First-principles data

r²SCAN molecular dynamics run on aluminum antimonide (AlSb) [F-43m], Al primary knock-on atom (PKA), 144-atom simulation box at 0 K, one trajectory at recoil energy 18.8 eV, 4 bonded Sb neighbours, knock-on along [-1 -0.72 0.65] at 11° to the direction towards one of them, Sb atom 2.6 Å forward along the recoil axis and 0.5 Å off it finished: potential energy relative to the perfect crystal at 3.91 fs = 1.24 eV, potential energy relative to the perfect crystal at 4.91 fs = 2.15 eV, potential energy relative to the perfect crystal at 7.02 fs = 5.18 eV, potential energy relative to the perfect crystal at 10.88 fs = 13.01 eV, potential energy relative to the perfect crystal at 16.12 fs = 10.79 eV, potential energy relative to the perfect crystal at 24.43 fs = 2.40 eV
RPBE on r²SCAN geometries run on boron nitride (BN) [F-43m], N primary knock-on atom (PKA), PKA coordinated by 4 B, 184-atom supercell, 0 K, recoil about 3° off [100] and 52° from the direction to a bonded neighbor, impact parameter 0.2 Å with the N atom 3.6 Å ahead, single trajectory, PKA energy 29.7 eV (remark: not checked against measurements) finished: maximum potential energy along the trajectory relative to the perfect crystal = 23.91 eV
r²SCAN molecular dynamics run on ordered In₀.₅Ga₀.₅As, As primary knock-on atom (PKA), CuAu-ordered zinc-blende lattice, recoiling atom coordinated by 2 Ga and 2 In, 144-atom supercell at 0 K, launched along [0.53 -1 -0.79] (57° from the nearest bonded neighbour), 1.5 Å impact parameter on the In atom 4.7 Å ahead, one trajectory, recoil energy 11.9 eV finished: potential energy relative to the perfect crystal at 675.87 fs = 8.00 eV